Calculated properties

BP in P-6m2, -1% biaxial strain in the (0001) plane; LDA (VWN) (remark: doubtful: the k-points may have missed a band edge, or a crossing of bands); hole eff. mass (directional harmonic avg.) 0.194 mₑ
Na₂CuClBr₂ in P3m1, #156; DFT (PBE); hole eff. mass (directional harmonic avg.) 2.315 mₑ
YLuScAlO₆ in R3, #146, in the unit cell of LuInScAlO₆; r2SCAN meta-GGA; hole eff. mass (directional harmonic avg.) 1.955 mₑ
Sn₅MgO₆ in P4mm, #99, biaxially strained by +0.8% in the (001) plane; DFT-LDA; hole eff. mass (directional harmonic avg.) 1.531 mₑ; strain-induced change in total energy 1.149 meV atom⁻¹; avg. in-plane stress (+ = tension) 1.358 GPa
ordered Si₀.₅Ge₀.₅ in P2₁/m, #11, biaxially strained by +2% in the (001) plane; DFT (PBE) (remark: doubtful: the gap is so narrow that the bands may be inverted); hole eff. mass (directional harmonic avg.) 0.113 mₑ
KLaHf₂O₆ in Amm2, #38, 4 GPa; DFT (PBEsol) (remark: doubtful); hole eff. mass (directional harmonic avg.) 1.293 mₑ
In₅AlP₆ in P4̄m2, #115, ε_[001] = +1.2%, uniaxial; DFT (PBE); hole eff. mass (directional harmonic avg.) 0.147 mₑ; strain-induced change in total energy 0.694 meV atom⁻¹; σ (uniaxial, tension positive) 0.729 GPa
Pb2TiSnO6 in Fm-3m, -1% uniaxial strain along [110]; DFT (PBE) (remark: doubtful); hole eff. mass (directional harmonic avg.) 0.832 mₑ